DFT results

crystal & symmetry & system & method & remark & result \\
\hline
α-Ga2O3 & R-3c & substitutional Mg impurity at the Ga site (Mg_Ga), -1 charge state, 1 × 10²⁰ defects per cm³, excluding phonon scattering by free carriers & r2SCAN + T-matrix and Boltzmann transport & this method missed its lab check on dopants that give free carriers; the defect's scattering is probably a little low & average phonon-defect scattering rate at 1.5 THz 0.11 ns⁻¹; average phonon-defect scattering rate at 2 THz 0.33 ns⁻¹; average phonon-defect scattering rate at 3 THz 2.2 ns⁻¹; average phonon-defect scattering rate at 4 THz 16 ns⁻¹; average phonon-defect scattering rate at 6 THz 57 ns⁻¹; average phonon-defect scattering rate at 8 THz 66 ns⁻¹ \\
4H-SiC & - & substitutional Ge impurity at the C site (Ge_C), hexagonal C position in the 4H lattice, charge q = +2, 2 unpaired e⁻, free-carrier scattering omitted, defects at 1E20/cm3 & PBEsol (partly with r2SCAN force constants) + T-matrix and Boltzmann transport & the same calculation in r2SCAN missed its lab check on dopants that give free carriers; the defect's scattering is probably a little low; leaves out scattering by the defect's spin or reorientation; rough, as its electronic state depends on the k-points; the force constants are rough; sensitive to a small gap between the defect's levels & average phonon-defect scattering rate at 2 THz 24 ns⁻¹; average phonon-defect scattering rate at 3 THz 520 ns⁻¹; average phonon-defect scattering rate at 4 THz 340 ns⁻¹; average phonon-defect scattering rate at 6 THz 190 ns⁻¹; average phonon-defect scattering rate at 8 THz 190 ns⁻¹; average phonon-defect scattering rate at 12 THz 160 ns⁻¹ \\
bixbyite In2O3 & Ia-3 & substitutional B impurity at the In site (B_In), 1×10²⁰ cm⁻³ of neutral B_In defects, C2 host site, B relaxed into an interstitial-vacancy-like configuration & HSE06 (partly with r2SCAN force constants) + T-matrix and Boltzmann transport & the same calculation in r2SCAN missed its lab check & average phonon-defect scattering rate at 0.5 THz 0.20 ns⁻¹; average phonon-defect scattering rate at 1 THz 3.5 ns⁻¹; average phonon-defect scattering rate at 1.5 THz 26 ns⁻¹; average phonon-defect scattering rate at 2 THz 100 ns⁻¹; average phonon-defect scattering rate at 3 THz 140 ns⁻¹; average phonon-defect scattering rate at 4 THz 130 ns⁻¹ \\
ZnInGaO4 & R3m & Be on Ga's site, ordered model, charge -1, no free-carrier scattering, 1e20 defects/cm³ & r2SCAN + T-matrix and Boltzmann transport & this method missed its lab check on dopants that give free carriers; the defect's scattering is probably a little low; the real, disordered material conducts heat much less well & average phonon-defect scattering rate at 0.5 THz 0.024 ns⁻¹; average phonon-defect scattering rate at 1 THz 0.32 ns⁻¹; average phonon-defect scattering rate at 1.5 THz 1.7 ns⁻¹; average phonon-defect scattering rate at 2 THz 6.0 ns⁻¹; average phonon-defect scattering rate at 3 THz 48 ns⁻¹; average phonon-defect scattering rate at 4 THz 73 ns⁻¹ \\